Na6Ru3O10 [P1, no. 1]
functional: DFT-r2SCAN
ferromagnetic stabilization energy relative to the lowest competing magnetic order: -41 meV per magnetic atom

PbMn2O4 [Ama2, no. 40]
functional: r2SCAN+U+rVV10
ferromagnetic stabilization energy relative to the lowest competing magnetic order: -17.7 meV per magnetic atom

lithium iron(III) oxide [P2_1, no. 4]
functional: r2SCAN+U
ferromagnetic stabilization energy relative to the lowest competing magnetic order: -262 meV per magnetic atom